{"formula": "scandium aluminum selenide (ScAlSe3)", "sg": "No. 160", "xc": "r2SCAN+rVV10", "static dielectric constant κ": 10.9}
{"formula": "intermetallic SrGa2Al2", "sg": "No. 139", "xc": "GGA-PBEsol", "intrinsic resistivity at 300 K [μΩ·cm]": 21.7}
{"formula": "intermetallic LiPbBi2", "sg": "No. 123", "xc": "r²SCAN", "density [g cm⁻³]": 9.13, "cohesive energy [eV atom⁻¹]": 2.37, "DOS at the Fermi level [per eV per atom]": 0.411}
{"formula": "CuZnAsSe4", "sg": "I-4", "xc": "r²SCAN", "cell volume per atom [Å3/atom]": 23.1}